Simulation summary

| formula | system | functional | remark | result |
|---|---|---|---|---|
| Al substituting for Si at the (131) twin boundary in C54 TiSi2 | substituting for Si 0.5 Å from the boundary plane, one solute atom per 0.73 nm², with a the shortest axis and c the longest | r2SCAN meta-GGA | not checked against measurements | segregation energy E_seg (zero: solute substituting in bulk TiSi₂, negative: bound) -0.21 eV |
| Si substituting for Ti at the metastable form of the coincidence interface of C54 TiSi2(001) with N-terminated TiN(111) | one antisite atom per 1.38 nm², matched at 7:19 surface cells, rotated by 4.2°, TiN strained by -3.1% and -3.6%, with a the shortest axis and c the longest | DFT (PBEsol) | not checked against measurements; an idealized interface, with no sites tried inside the TiN; the clean interface may be only metastable | energy change on moving the solute from a substitutional site in bulk TiSi₂ to the most stable segregation site -2.37 eV |